Formula  Space group  System  measured  Functional  Remark  Result
tetragonal ZrSiO4  #119  (100) face, 3.7 Å thin film  -  PBEsol  -  mean nearest-neighbour distance 1.764 Å; separation of the film's two opposite outermost atomic planes 2.601 Å; shortest nearest-neighbor distance 1.672 Å
trigonal AgAlTe2  #156  (11-20) face, 6.6 Å thin film  -  PBEsol  -  mean nearest-neighbour distance 2.606 Å; separation of the film's two opposite outermost atomic planes 5.369 Å; shortest nearest-neighbor distance 2.509 Å
trigonal Ti3O  #163  -  -  PBE+U  -  calculated occupied-unoccupied gap 0.000 eV
monoclinic AlTaO4  #12  (100) face, 17.4 Å thin film  -  LDA  doubtful: it includes the strain energy of another functional's geometry  surface formation energy 1.75 J m-2
orthorhombic HgZn2S2Se  #44  (100) face, 7.9 Å thin film  -  PBEsol  -  calculated electronic band gap 1.54 eV
hexagonal SrPtSb  #187  -  a = 4.504, c = 4.507 Å (ordered AlB2 type)  PBEsol  -  lattice parameter along the a axis 4.511 Å; unit-cell parameter c 4.446 Å; mass per unit volume 8.572 g/cm³; mean nearest-neighbour distance 2.878 Å; mean interatomic distance between strontium and its 12 nearest neighbouring atoms 3.424 Å
rhombohedral ScTaC2  #166  neutral boron interstitial defect (B_i), 28-atom simulation cell, with respect to the elemental phases  -  PW91  doubtful: it includes the strain energy of another functional's geometry  defect formation enthalpy ΔH_f 2.21 eV
tetragonal La4BiSb  #107  neutral antimony vacancy (V_Sb), 30-atom simulation cell, with respect to the elemental phases  -  PET-OMat-S (machine-learned potential)  -  defect formation enthalpy ΔH_f 4.10 eV
tetragonal Bi2O2Te  #139  neutral interstitial tellurium (Te_i), 25-atom simulation cell, with respect to the elemental phases  -  r²SCAN  -  defect formation enthalpy ΔH_f 3.82 eV
trigonal WTaSe3Te  #156  neutral tungsten vacancy (V_W), 24-site supercell  -  r2SCAN+rVV10  -  density of states within about 0.4 eV of the Fermi energy 0.747 states/eV per atom
trigonal CsScMo2O8  #164  -  -  r²SCAN  -  ΔH_f -2.60 eV/atom
Li2VO2F  -  slab model of the (100) surface, around 9 Å in thickness, indices relative to the ordered structure's axes, outermost V exchanged for Ni  -  r²SCAN  -  net magnetic moment μ 0.25 Bohr magnetons per atom